Q: What does HSE06 give for CsS₂Sm [R3̄m] (remark: 4f levels left out)?
A: The computed least direct gap is 3.48 eV.

Task: estimate the r2SCAN+U result for Ba₆O₈Pu [Fm3̄m].
Answer: computed band gap 1.7 eV

Q: What does r2SCAN+U give for CaCu3Co4O12 [Im-3]?
A: The field gradient Vzz (Ca) is 0.21 ×10²¹ V/m², the field gradient's asymmetry (Ca) is 0.15, the quadrupole coupling size (Ca) is 0.209 MHz, the highest NQR line (Ca) is 0.045 MHz, the field gradient Vzz (Cu) is -13.4 ×10²¹ V/m² and the field gradient's asymmetry (Cu) is 0.14.

Task: estimate the r2SCAN+U shifted to the HSE06 gap result for BaMnO₈S₂ [R3̄].
Answer: onset of direct absorption at 1 per μm 7.41 eV, computed onset above band gap 1.10 eV, onset of direct absorption at 10 per μm 8.07 eV, direct absorption at 589 nm 0.00 per μm and efficiency of an ideal solar cell 0.5 μm thick by direct absorption 0.0 %

Task: estimate the r2SCAN result for GaZnZr [Pnma].
Answer: mean interband ε2 from 800 to 2500 nm 24

Task: estimate the r2SCAN result for FeIr₅ [P4/mmm].
Answer: nearest neighbours (Fe–Ir) 2.62 Å and nearest neighbours (Ir–Ir) 2.72 Å

Q: What does r2SCAN give for NiSn₃Sr [Pmn2₁]?
A: The width of hyperbolic range is 0.00 eV and the mean interband ε2 from 800 to 2500 nm is 43.

Task: estimate the r2SCAN result for ScCoPtSn [F-43m].
Answer: site moments (Co) 1.77 μB, site moments (Pt) 0.20 μB and site moments (Sn) 0.03 μB